Relaxed structures from a DFT study of interstitial Ni at the P core of the Lomer edge dislocation in GaP (F-43m)

They can include metastable forms and reference structures, such as a clean host or a free molecule. Learned potentials proposed many of the starting structures, and made any amorphous part.

The defect in the dipole's cell (Ga280NiP280), relaxed in r2SCAN:
561
Lattice="19.1433 -19.3605 -1.9294 19.1434 19.3605 1.9258 0 0 15.4207" pbc="T T T"
P 29.362 -4.619 -0.067
Ga 19.185 -17.3 0.001
P 17.381 -15.867 0.001
P 21.197 -15.919 -0.001
Ga 19.658 -11.777 -0.002
Ga 23.495 -11.806 -0.003
Ga 15.907 -11.682 -0.003
Ga 12.148 -11.52 -0.003
P 25.493 -10.456 -0.003
P 21.593 -10.392 -0.002
P 10.21 -10.265 -0.002
P 14.077 -10.272 -0.002
P 17.818 -10.347 -0.002
Ga 8.301 -6.423 -0.001
Ga 12.119 -6.423 -0.002
Ga 15.865 -6.32 -0.001
Ga 19.579 -6.232 -0.001
Ga 23.436 -6.219 0.001
Ga 27.405 -6.125 -0.005
Ga 31.364 -6.123 -0.039
P 10.21 -5.165 -0.001
P 6.468 -5.03 -0.001
P 13.952 -5.031 -0.002
P 17.646 -4.846 -0.003
P 21.45 -4.833 -0.003
P 25.336 -4.775 -0.005
P 33.397 -4.772 -0.016
Ga 8.999 -1.193 -0.001
Ga 11.417 -1.195 -0.001
Ga 5.339 -0.793 0
Ga 15.074 -0.792 -0.001
Ga 1.494 -0.714 0.002
Ga 18.916 -0.714 0.001
Ga 22.777 -0.664 0.012
Ga 35.909 -0.661 0.002
Ga 31.993 -0.607 -0.025
Ga 26.673 -0.497 0.09
P 18.798 -18.651 1.925
Ga 21.403 -14.554 1.926
Ga 17.591 -14.511 1.928
P 23.411 -13.201 1.925
P 19.548 -13.142 1.926
P 15.836 -13.007 1.925
Ga 10.21 -8.975 1.926
Ga 14.066 -8.979 1.926
Ga 17.818 -9.008 1.926
Ga 21.593 -9.004 1.926
Ga 25.483 -9.025 1.925
Ga 29.353 -9.022 1.92
P 8.278 -7.713 1.927
P 12.142 -7.713 1.926
P 15.944 -7.635 1.926
P 19.683 -7.599 1.927
P 23.523 -7.618 1.927
P 27.412 -7.56 1.925
Ga 10.209 -3.886 1.926
Ga 6.582 -3.722 1.927
Ga 13.835 -3.723 1.926
Ga 17.454 -3.489 1.925
Ga 21.266 -3.458 1.925
Ga 25.201 -3.372 1.922
Ga 33.497 -3.38 1.92
Ga 29.38 -3.239 1.897
P 8.454 -2.431 1.926
P 11.964 -2.432 1.927
P 4.927 -2.131 1.927
P 15.489 -2.131 1.925
P 19.27 -2.066 1.925
P 23.122 -2.034 1.926
P 35.576 -2.036 1.92
P 27.131 -1.932 1.923
P 31.572 -1.937 1.913
Ga 7.865 1.831 1.927
Ga 12.549 1.832 1.927
Ga 3.897 2.013 1.928
Ga 16.516 2.014 1.927
Ga 20.37 2.063 1.931
Ga 24.143 2.141 1.947
Ga 34.549 2.119 1.925
Ga 31.005 2.546 1.912
Ga 27.704 2.565 1.922
P 10.208 2.987 1.927
P 5.998 3.332 1.927
P 14.417 3.332 1.927
P 18.361 3.442 1.927
P 22.17 3.503 1.932
P 25.758 3.761 1.925
P 32.945 3.753 1.922
P 29.36 4.102 1.921
Ga 8.271 7.417 1.927
Ga 12.149 7.417 1.927
Ga 16.069 7.552 1.928
Ga 19.904 7.587 1.927
Ga 23.654 7.683 1.926
Ga 27.417 7.842 1.924
P 10.21 8.884 1.928
P 14.073 8.9 1.929
P 17.97 8.968 1.927
P 21.743 9.017 1.925
P 25.487 9.089 1.925
Ga 23.698 13.042 1.925
Ga 16.137 13.14 1.93
Ga 19.984 13.13 1.927
P 18.115 14.528 1.924
P 21.917 14.514 1.925
P 25.347 -4.771 3.849
P 29.35 -4.653 3.847
Ga 35.881 -0.675 3.85
Ga 31.93 -0.59 3.845
P 34.055 0.779 3.848
P 28.231 1.282 3.849
P 30.473 1.277 3.849
Ga 33.043 5.076 3.849
Ga 29.356 5.35 3.85
Ga 14.079 10.342 3.85
P 12.146 11.815 3.843
Ga 19.177 -17.306 3.852
P 17.371 -15.874 3.852
P 21.191 -15.923 3.852
Ga 19.658 -11.776 3.853
Ga 23.495 -11.806 3.852
Ga 15.906 -11.683 3.853
Ga 12.147 -11.52 3.854
P 25.492 -10.455 3.853
P 21.593 -10.391 3.853
P 10.211 -10.265 3.854
P 14.077 -10.272 3.853
P 17.817 -10.347 3.854
Ga 8.299 -6.421 3.854
Ga 12.119 -6.422 3.853
Ga 15.868 -6.319 3.853
Ga 19.585 -6.228 3.853
Ga 23.444 -6.21 3.852
Ga 27.379 -6.122 3.851
Ga 31.326 -6.118 3.85
P 10.209 -5.165 3.854
P 6.464 -5.03 3.854
P 13.954 -5.031 3.854
P 17.651 -4.846 3.853
P 21.46 -4.832 3.852
P 33.358 -4.774 3.851
Ga 8.998 -1.192 3.854
Ga 11.418 -1.194 3.854
Ga 5.331 -0.794 3.854
Ga 15.082 -0.793 3.853
Ga 1.479 -0.717 3.854
Ga 18.934 -0.716 3.854
Ga 22.816 -0.67 3.855
Ga 26.771 -0.58 3.854
P 7.43 0.514 3.854
P 12.984 0.515 3.853
P 3.528 0.664 3.854
P 16.886 0.665 3.853
P 20.757 0.712 3.853
P 24.642 0.785 3.854
Ga 10.208 4.454 3.855
Ga 6.156 4.715 3.855
Ga 14.26 4.715 3.855
Ga 18.156 4.808 3.856
Ga 21.966 4.858 3.859
Ga 25.662 5.084 3.853
P 8.25 5.973 3.855
P 12.167 5.973 3.855
P 16.149 6.158 3.856
P 20.01 6.222 3.856
P 23.724 6.358 3.853
P 27.424 6.559 3.851
P 31.286 6.559 3.851
Ga 17.969 10.356 3.855
Ga 21.743 10.356 3.853
Ga 25.497 10.383 3.853
P 16.041 11.741 3.856
P 23.619 11.727 3.853
P 19.878 11.763 3.854
Ga 18.289 15.904 3.852
Ga 22.104 15.872 3.853
P 20.288 17.293 3.852
P 18.798 -18.651 5.781
Ga 21.403 -14.555 5.778
Ga 17.59 -14.512 5.777
P 23.41 -13.202 5.779
P 19.548 -13.143 5.778
P 15.835 -13.008 5.781
Ga 10.21 -8.974 5.781
Ga 14.067 -8.978 5.781
Ga 17.82 -9.007 5.78
Ga 21.596 -9.001 5.78
Ga 25.484 -9.023 5.779
Ga 29.352 -9.026 5.779
P 8.277 -7.712 5.781
P 12.142 -7.712 5.781
P 15.945 -7.634 5.781
P 19.685 -7.598 5.78
P 23.527 -7.614 5.779
P 27.415 -7.559 5.779
Ga 10.208 -3.885 5.781
Ga 6.581 -3.721 5.781
Ga 13.836 -3.722 5.781
Ga 17.458 -3.488 5.78
Ga 21.276 -3.456 5.78
Ga 25.215 -3.374 5.779
Ga 33.489 -3.377 5.779
Ga 29.357 -3.226 5.779
P 8.453 -2.431 5.781
P 11.964 -2.433 5.781
P 4.924 -2.132 5.782
P 15.491 -2.131 5.78
P 19.276 -2.068 5.78
P 23.134 -2.035 5.78
P 35.567 -2.037 5.779
P 27.145 -1.932 5.779
P 31.558 -1.934 5.779
Ga 7.862 1.831 5.781
Ga 12.551 1.832 5.781
Ga 3.893 2.011 5.782
Ga 16.521 2.012 5.78
Ga 20.379 2.06 5.78
Ga 24.165 2.118 5.78
Ga 34.534 2.108 5.778
Ga 27.702 2.562 5.779
Ga 31.003 2.556 5.779
P 10.208 2.987 5.782
P 5.995 3.331 5.782
P 14.419 3.331 5.781
P 18.366 3.44 5.781
P 22.185 3.491 5.78
P 25.759 3.76 5.779
P 32.945 3.756 5.779
P 29.354 4.105 5.779
Ga 8.272 7.422 5.78
Ga 12.146 7.422 5.78
Ga 16.063 7.559 5.78
Ga 19.901 7.589 5.781
Ga 23.655 7.683 5.78
Ga 27.418 7.841 5.78
P 10.21 8.892 5.779
P 14.065 8.91 5.779
P 17.967 8.97 5.782
P 21.743 9.017 5.781
P 25.487 9.089 5.78
Ga 23.693 13.043 5.78
Ga 16.118 13.149 5.781
Ga 19.974 13.134 5.78
P 18.099 14.529 5.78
P 21.909 14.514 5.78
Ga 19.185 -17.3 7.705
P 17.381 -15.867 7.704
P 21.197 -15.92 7.706
Ga 19.658 -11.777 7.706
Ga 23.495 -11.806 7.706
Ga 15.907 -11.683 7.708
Ga 12.147 -11.52 7.709
P 25.492 -10.455 7.706
P 21.593 -10.392 7.705
P 10.21 -10.266 7.708
P 14.077 -10.272 7.708
P 17.818 -10.347 7.707
Ga 8.299 -6.421 7.709
Ga 12.119 -6.422 7.708
Ga 15.868 -6.319 7.708
Ga 19.585 -6.228 7.707
Ga 23.444 -6.21 7.707
Ga 27.379 -6.122 7.707
Ga 31.326 -6.118 7.708
P 10.209 -5.165 7.708
P 6.464 -5.03 7.709
P 13.954 -5.031 7.708
P 17.651 -4.846 7.708
P 21.46 -4.832 7.707
P 25.347 -4.771 7.709
P 33.358 -4.774 7.708
P 29.35 -4.653 7.712
Ga 8.998 -1.193 7.708
Ga 11.418 -1.194 7.708
Ga 5.331 -0.794 7.709
Ga 15.082 -0.794 7.707
Ga 1.479 -0.717 7.709
Ga 18.934 -0.716 7.707
Ga 22.816 -0.67 7.705
Ga 35.881 -0.675 7.707
Ga 26.771 -0.58 7.704
Ga 31.93 -0.59 7.713
P 7.43 0.514 7.709
P 12.984 0.515 7.708
P 3.528 0.664 7.709
P 16.886 0.665 7.707
P 20.757 0.712 7.707
P 24.642 0.785 7.706
P 34.055 0.78 7.709
P 28.231 1.282 7.709
P 30.473 1.277 7.709
Ga 10.208 4.455 7.708
Ga 6.157 4.716 7.708
Ga 14.259 4.717 7.707
Ga 18.154 4.81 7.706
Ga 21.966 4.858 7.701
Ga 25.662 5.084 7.706
Ga 33.043 5.076 7.709
Ga 29.356 5.349 7.709
P 8.252 5.976 7.708
P 12.166 5.976 7.708
P 16.146 6.162 7.707
P 20.009 6.221 7.705
P 23.724 6.357 7.707
P 27.424 6.558 7.708
P 31.286 6.558 7.707
Ga 14.076 10.34 7.708
Ga 17.965 10.36 7.708
Ga 21.74 10.358 7.707
Ga 25.495 10.384 7.707
P 16.034 11.746 7.708
P 23.617 11.727 7.707
P 12.144 11.803 7.708
P 19.875 11.765 7.708
Ga 18.282 15.904 7.708
Ga 22.1 15.872 7.708
P 20.282 17.292 7.708
P 18.818 -18.643 9.633
Ga 21.405 -14.554 9.634
Ga 17.592 -14.51 9.634
P 23.412 -13.201 9.634
P 19.55 -13.142 9.634
P 15.836 -13.008 9.636
Ga 10.21 -8.974 9.636
Ga 14.066 -8.979 9.635
Ga 17.819 -9.008 9.635
Ga 21.593 -9.005 9.633
Ga 25.483 -9.025 9.634
Ga 29.353 -9.022 9.639
P 8.277 -7.713 9.636
P 12.142 -7.713 9.635
P 15.944 -7.635 9.635
P 19.683 -7.599 9.633
P 23.523 -7.618 9.631
P 27.412 -7.56 9.633
Ga 10.208 -3.886 9.636
Ga 6.582 -3.722 9.636
Ga 13.835 -3.723 9.636
Ga 17.454 -3.489 9.635
Ga 21.266 -3.458 9.635
Ga 25.201 -3.372 9.637
Ga 33.497 -3.38 9.638
P 8.454 -2.431 9.635
P 11.964 -2.433 9.636
P 4.927 -2.131 9.637
P 15.489 -2.131 9.636
P 19.27 -2.067 9.635
P 23.122 -2.034 9.633
P 35.576 -2.036 9.637
P 27.131 -1.932 9.635
P 31.572 -1.936 9.645
Ga 7.865 1.832 9.635
Ga 12.548 1.832 9.634
Ga 3.898 2.013 9.635
Ga 16.516 2.014 9.633
Ga 20.37 2.063 9.629
Ga 24.143 2.14 9.613
Ga 34.549 2.119 9.632
Ga 31.005 2.546 9.646
Ga 27.704 2.564 9.636
P 10.208 2.988 9.635
P 5.998 3.332 9.635
P 14.416 3.332 9.634
P 18.36 3.442 9.633
P 22.17 3.502 9.628
P 25.758 3.761 9.634
P 32.945 3.753 9.636
P 29.36 4.102 9.638
Ga 8.272 7.421 9.637
Ga 12.146 7.422 9.636
Ga 16.064 7.558 9.636
Ga 19.903 7.587 9.633
Ga 23.653 7.683 9.633
Ga 27.416 7.841 9.635
P 10.21 8.892 9.638
P 14.066 8.91 9.637
P 17.968 8.968 9.634
P 21.742 9.016 9.634
P 25.486 9.089 9.634
Ga 23.693 13.043 9.635
Ga 16.118 13.149 9.636
Ga 19.974 13.134 9.635
P 18.099 14.529 9.636
P 21.908 14.514 9.635
Ga 29.38 -3.238 9.662
Ga 22.777 -0.664 11.547
Ga 26.673 -0.497 11.469
P 24.583 0.818 11.543
Ga 19.187 -17.299 11.563
P 17.383 -15.866 11.563
P 21.199 -15.919 11.562
Ga 19.658 -11.776 11.563
Ga 23.496 -11.806 11.562
Ga 15.908 -11.682 11.563
Ga 12.148 -11.519 11.563
P 25.493 -10.456 11.562
P 21.593 -10.392 11.562
P 10.21 -10.266 11.564
P 14.078 -10.271 11.563
P 17.819 -10.346 11.563
Ga 8.3 -6.423 11.563
Ga 12.119 -6.423 11.563
Ga 15.865 -6.32 11.562
Ga 19.579 -6.232 11.561
Ga 23.436 -6.22 11.558
Ga 27.404 -6.126 11.564
Ga 31.363 -6.123 11.597
P 10.209 -5.166 11.563
P 6.468 -5.03 11.563
P 13.952 -5.031 11.563
P 17.646 -4.846 11.563
P 21.45 -4.833 11.563
P 25.335 -4.775 11.563
P 33.397 -4.772 11.574
P 29.361 -4.619 11.625
Ga 8.999 -1.193 11.563
Ga 11.417 -1.195 11.563
Ga 5.339 -0.793 11.563
Ga 15.074 -0.793 11.562
Ga 1.494 -0.714 11.562
Ga 18.915 -0.714 11.559
Ga 35.909 -0.661 11.556
Ga 31.993 -0.607 11.583
P 7.434 0.516 11.563
P 12.979 0.517 11.563
P 3.538 0.667 11.564
P 16.875 0.668 11.561
P 20.735 0.719 11.559
P 34.085 0.795 11.557
P 30.481 1.246 11.567
P 28.23 1.278 11.567
Ga 10.209 4.454 11.563
Ga 6.157 4.715 11.563
Ga 14.259 4.715 11.562
Ga 18.155 4.808 11.561
Ga 21.966 4.857 11.56
Ga 25.66 5.085 11.56
Ga 33.043 5.075 11.563
Ga 29.355 5.351 11.564
P 8.251 5.973 11.563
P 12.166 5.973 11.562
P 16.149 6.158 11.561
P 20.009 6.221 11.562
P 23.723 6.358 11.562
P 27.422 6.558 11.562
P 31.286 6.558 11.562
Ga 14.079 10.342 11.567
Ga 17.969 10.355 11.561
Ga 21.742 10.356 11.561
Ga 25.496 10.383 11.562
P 16.042 11.74 11.56
P 23.618 11.727 11.562
P 12.146 11.815 11.575
P 19.878 11.762 11.562
Ga 18.289 15.904 11.565
Ga 22.104 15.872 11.563
P 20.288 17.293 11.563
P 18.818 -18.643 13.493
Ga 21.405 -14.554 13.491
Ga 17.592 -14.51 13.492
P 23.412 -13.201 13.49
P 19.55 -13.142 13.491
P 15.836 -13.007 13.49
Ga 10.21 -8.974 13.491
Ga 14.067 -8.978 13.491
Ga 17.82 -9.007 13.491
Ga 21.595 -9.004 13.49
Ga 25.486 -9.026 13.49
P 8.278 -7.712 13.492
P 12.142 -7.713 13.491
P 15.944 -7.634 13.491
P 19.684 -7.598 13.49
P 23.526 -7.617 13.49
P 27.422 -7.566 13.49
Ga 10.208 -3.887 13.491
Ni 30.563 -3.822 13.488
Ga 6.589 -3.723 13.492
Ga 13.827 -3.725 13.491
Ga 17.43 -3.491 13.49
Ga 21.202 -3.464 13.49
Ga 25.001 -3.411 13.489
Ga 33.628 -3.346 13.489
Ga 28.559 -3.098 13.489
P 8.457 -2.431 13.491
P 11.96 -2.432 13.492
P 4.94 -2.13 13.492
P 15.475 -2.129 13.491
P 19.233 -2.062 13.49
P 23.021 -2.019 13.49
P 31.725 -1.961 13.489
P 35.666 -2.02 13.489
P 26.724 -1.763 13.49
Ga 7.866 1.831 13.492
Ga 12.548 1.832 13.491
Ga 3.899 2.013 13.492
Ga 16.515 2.014 13.49
Ga 20.368 2.063 13.49
Ga 24.148 2.14 13.49
Ga 34.552 2.121 13.489
Ga 31.001 2.542 13.49
Ga 27.701 2.564 13.489
P 10.208 2.988 13.491
P 5.999 3.332 13.491
P 14.416 3.332 13.491
P 18.359 3.442 13.49
P 22.171 3.5 13.49
P 32.943 3.75 13.489
P 25.758 3.763 13.49
P 29.359 4.101 13.489
Ga 8.271 7.417 13.491
Ga 12.149 7.417 13.49
Ga 16.069 7.552 13.489
Ga 19.904 7.586 13.49
Ga 23.654 7.683 13.49
Ga 27.416 7.842 13.49
P 10.21 8.884 13.489
P 14.072 8.9 13.488
P 17.97 8.967 13.49
P 21.743 9.017 13.49
P 25.486 9.09 13.49
Ga 23.698 13.042 13.489
Ga 16.137 13.14 13.487
Ga 19.984 13.13 13.489
P 18.115 14.528 13.492
P 21.916 14.514 13.491
P 7.434 0.516 15.42
P 12.98 0.516 15.419
P 3.538 0.667 15.421
P 16.875 0.668 15.419
P 20.736 0.719 15.421
P 24.583 0.818 15.438
P 34.085 0.795 15.42
P 30.48 1.245 15.413
P 28.23 1.279 15.412
Ga 10.209 4.453 15.42
Ga 6.157 4.715 15.42
Ga 14.26 4.715 15.419
Ga 18.155 4.808 15.419
Ga 21.966 4.857 15.421
Ga 25.66 5.085 15.419
Ga 33.043 5.075 15.415
Ga 29.355 5.351 15.415
P 8.251 5.973 15.419
P 12.167 5.973 15.419
P 16.149 6.159 15.419
P 20.009 6.221 15.419
P 23.723 6.358 15.418
P 27.422 6.558 15.417
P 31.286 6.558 15.416
Ga 10.209 10.32 15.419
Ga 14.096 10.32 15.419
Ga 17.972 10.355 15.419
Ga 21.744 10.356 15.418
Ga 25.497 10.383 15.418
P 16.045 11.739 15.419
P 23.62 11.727 15.418
P 12.161 11.77 15.419
P 19.88 11.763 15.418
Ga 18.343 15.902 15.418
Ga 22.125 15.871 15.418
P 20.32 17.297 15.418
